First-principles data

hydroxylated m-ZrO$_2$(001) (7.5 bridging OH nm⁻²) after exchange of 7.5 OH nm⁻² for F, reaction OH(surface) + HF(g) → F(surface) + H2O(g), 1.07 nm² supercell by RPBE//r²SCAN+rVV10 (remark: not checked against measurements) → ΔE$_r$ averaged over coverage from 0 to this value -0.52 eV, incremental reaction energy, averaged from 5.6 per nm² up to this coverage -0.47 eV